* Al5W (P6322), 0.2 at.% excess W: PBEsol + dilute-defect thermodynamics (remark: the same calculation in r2SCAN missed its lab check on diffusion in compounds; a lower path may exist; may depend on the cell's size) effective activation energy at 300 °C of diffusion by the W interstitial, formation plus migration (in the basal plane) 5.65 eV